{"formula": "La₄O₄Pb₃Sn", "sg": "I4mm", "xc": "BEEF-vdW", "ΔE_mix vs. P4/nmm LaSnO and P4/nmm LaPbO [meV/atom]": 1.768}